Computed values

Task: estimate the DFT (r2SCAN) result for elpasolite BiNaCs$_2$F$_6$ [Fm-3m, cubic].
Answer: low-frequency dielectric constant 9

Q: What does HSE06+SOC give for holes in the valence band of CdB$_2$H$_8$ [P4$_2$nm, tetragonal]?
A: The peak thermoelectric power factor per relaxation time at 300 K is 24 ×10¹⁰ W/(m K² s), the peak thermoelectric power factor per relaxation time at 600 K is 50 ×10¹⁰ W/(m K² s) and the peak thermoelectric power factor per relaxation time at 900 K is 56 ×10¹⁰ W/(m K² s).

Q: What does r2SCAN+SOC give for holes in the valence band of TiTl$_2$F$_6$ [P-3m1, trigonal]?
A: The peak thermoelectric power factor per relaxation time at 300 K is 31 ×10¹⁰ W/(m K² s), the peak thermoelectric power factor per relaxation time at 600 K is 48 ×10¹⁰ W/(m K² s) and the peak thermoelectric power factor per relaxation time at 900 K is 53 ×10¹⁰ W/(m K² s).

Task: estimate the DFT (r2SCAN) result for TaMgLaCaO$_6$ [Pc, monoclinic] (remark: signs depend on the cell's orientation).
Answer: piezoelectric stress coefficient e$_{11}$ 0.21 C m⁻², piezoelectric stress coefficient e$_{12}$ -0.17 C m⁻², piezoelectric stress coefficient e$_{13}$ -0.16 C m⁻², piezoelectric stress coefficient e$_{15}$ 0.07 C m⁻², piezoelectric stress coefficient e$_{24}$ -0.06 C m⁻² and piezoelectric stress coefficient e$_{26}$ -0.10 C m⁻²

Q: What does r2SCAN+SOC give for holes in CaZnOS [P63mc]?
A: The peak thermoelectric power factor per relaxation time at 300 K is 9.3 ×10¹⁰ W/(m K² s), the peak thermoelectric power factor per relaxation time at 600 K is 26 ×10¹⁰ W/(m K² s) and the peak thermoelectric power factor per relaxation time at 900 K is 45 ×10¹⁰ W/(m K² s).

Q: What does HSE06+SOC give for electrons in the conduction band of AlIn$_2$N$_3$ [Cmc2$_1$, orthorhombic]?
A: The thermoelectric power (TEP) at 600 K with doping of 1e+18 per cubic centimetre is -367 μV K⁻¹, the thermoelectric power (TEP) at 600 K with doping of 1e+19 per cubic centimetre is -181 μV K⁻¹ and the thermoelectric power (TEP) at 600 K with doping of 1e+20 per cubic centimetre is -57 μV K⁻¹.

Task: estimate the HSE06+SOC result for holes in Ba3SrY2Sb2O12 [R3].
Answer: thermoelectric power (TEP) at 600 K with doping of 1e+18 per cubic centimetre 801 μV K⁻¹, thermoelectric power (TEP) at 600 K with doping of 1e+19 per cubic centimetre 603 μV K⁻¹, thermoelectric power (TEP) at 600 K with doping of 1e+20 per cubic centimetre 404 μV K⁻¹ and thermoelectric power (TEP) at 600 K with doping of 1e+21 per cubic centimetre 205 μV K⁻¹

Task: estimate the r2SCAN+rVV10 result for AlGaSe$_3$ [Cc, monoclinic] (temp. 600 K).
Answer: phonon thermal conductivity along the a axis 3.0 W m-1 K-1, lattice thermal conductivity along the b axis 2.4 W m-1 K-1 and lattice thermal conductivity along the c axis 3.4 W m-1 K-1

Q: What does HSE06+SOC give for holes in the valence band of BeCu$_2$SiS$_4$ [I-42m, tetragonal]?
A: The thermoelectric power (TEP) at 600 K with doping of 1e+18 per cubic centimetre is 655 μV K⁻¹, the thermoelectric power (TEP) at 600 K with doping of 1e+19 per cubic centimetre is 457 μV K⁻¹, the thermoelectric power (TEP) at 600 K with doping of 1e+20 per cubic centimetre is 266 μV K⁻¹ and the thermoelectric power (TEP) at 600 K with doping of 1e+21 per cubic centimetre is 122 μV K⁻¹.

Task: estimate the DFT (r2SCAN) result for CsMoO$_{11}$N$_3$ [C2, monoclinic].
Answer: low-frequency dielectric constant 6

Q: What does DFT (r2SCAN) give for Zr5Sb3As [P63/mcm]?
A: The percent expansion of the a axis for 1% volume expansion is 0.27 and the % change in c per 1% change in cell volume is 0.46.

Q: What does r2SCAN+SOC give for MoAl$_2$O$_6$ [P4$_2$/mnm, tetragonal] (remark: The undoped crystal's own electrons and holes change the coefficient by 10 μV/K or more up to 10¹⁸ per cm³ at 900 K, and the second set's often at heavier doping and lower temperature too. Those values hang on the gap, and on giving electrons and holes the same relaxation time. r2SCAN usually makes a gap too narrow. HSE06 gives these bands a gap of 2.21 eV)?
A: The thermoelectric power of the undoped crystal at 600 K is -180 μV K⁻¹ and the thermoelectric power of the undoped crystal at 900 K is -84 μV K⁻¹.